Calculated properties

formula	case	functional	remark	shortest bond length Cl-Co (to the surface) [Å]	longest bond length Cl-Co (to the surface) [Å]	height above the adsorbate-free surface's top heavy atom [Å]
uncovered (0001) face of cobalt	Cl atom (bonded to 3 Co of the surface; one of 2 alike) of reacted SiCl4 (split into Cl2Si (on Co) and 2 × Cl (on Co)), coverage = 1.19/nm2	r2SCAN+rVV10	other products may be lower	2.31	2.34	1.9